[DFT (r2SCAN)] HfO2 (Pca21), Sr on Hf's site next to Ti on Hf's site, in its lowest form at each charge (remark: the pair may not be bound; the supercell may bias an open shell's anisotropy; not checked against measurements): sensitivity of the defect formation energy to biaxial tensile strain in the (001) plane, charge state -3, electron chemical potential at the VBM = -247 meV/%, ∂E_form/∂ε for [100] uniaxial loading with free lateral relaxation, tensile strain positive, charge -3, Fermi energy at the VBM = -28 meV/%